compound & symmetry & theory & result \\
\hline
Ba$_{3}$LaV$_{3}$O$_{12}$ (barium lanthanum vanadium oxide) & No. 8 & DFT (r2SCAN) & nearest neighbours (V–O) 1.67 Å; nearest neighbours (La–O) 2.34 Å; nearest neighbours (Ba–O) 2.53 Å \\
Rb$_{3}$Sr$_{2}$PaO$_{6}$ (rubidium strontium protactinium oxide) & No. 12 & DFT (r2SCAN) & nearest neighbours (Pa–O) 2.21 Å; nearest neighbours (Sr–O) 2.55 Å; nearest neighbours (Rb–O) 2.87 Å \\
intermetallic Sc$_{9}$InAl$_{2}$ & No. 123 & DFT (r2SCAN) & nearest neighbours (Sc–Al) 3.13 Å; nearest neighbours (Sc–Sc) 3.13 Å; nearest neighbours (Sc–In) 3.16 Å \\
K2VBr2F4 & Fmmm & r²SCAN+U & nearest neighbours (V–F) 1.83 Å; nearest neighbours (V–Br) 2.53 Å; nearest neighbours (K–F) 2.69 Å \\
Li$_{2}$SrPbSb$_{2}$ (lithium strontium lead antimonide) & No. 164 & r²SCAN+rVV10 & nearest neighbours (Li–Sb) 2.87 Å; nearest neighbours (Li–Pb) 3.06 Å; nearest neighbours (Sr–Sb) 3.43 Å \\
Cs2Ga2P2S9 & Pmn21 & r²SCAN+rVV10 & nearest neighbours (P–S) 1.96 Å; nearest neighbours (Ga–S) 2.22 Å; nearest neighbours (Cs–S) 3.51 Å \\
Ba$_{3}$As$_{2}$P$_{4}$O$_{16}$ & No. 15 & DFT (r2SCAN) & nearest neighbours (P–O) 1.50 Å; nearest neighbours (As–O) 1.77 Å; nearest neighbours (Ba–O) 2.70 Å \\
BaGdI4 & C2/c & r²SCAN+rVV10 & nearest neighbours (Gd–I) 3.25 Å; nearest neighbours (Ba–I) 3.48 Å \\
Pb$_{2}$CoNpO$_{8}$ (lead cobalt neptunium oxide) & No. 65 & DFT (r2SCAN) & nearest neighbours (Co–O) 2.02 Å; nearest neighbours (Np–O) 2.03 Å; nearest neighbours (Pb–O) 2.15 Å \\
intermetallic Sc$_{2}$In$_{3}$Al & No. 65 & DFT (r2SCAN) & nearest neighbours (Sc–Al) 2.99 Å; nearest neighbours (In–In) 3.01 Å; nearest neighbours (Sc–In) 3.01 Å \\
MgNi4P3 & P4/mmm & DFT (r2SCAN) & nearest neighbours (P–P) 2.18 Å; nearest neighbours (Ni–P) 2.20 Å; nearest neighbours (Mg–P) 2.89 Å \\
Nb$_{2}$IrB$_{2}$ (niobium iridium boride) & No. 127 & DFT (r2SCAN) & nearest neighbours (B–B) 1.87 Å; nearest neighbours (Ir–B) 2.30 Å; nearest neighbours (Nb–B) 2.49 Å \\